clean Ru(0001) surface, surface Ru atom (bonded to 9 Ru, and to In of the adsorbate; level with the adsorbate-free surface's top heavy atom; one of 3 alike) beside reacted InCl3 (split into ClIn (on Ru) and 2 × Cl (on Ru)), θ = 0.99 nm⁻²
functional: r2SCAN+rVV10
remark: other products may be lower
shortest bond length Ru-Ru: 2.56 Å
longest bond length Ru-Ru: 2.77 Å
bond length Ru-In (to the adsorbate): 2.71 Å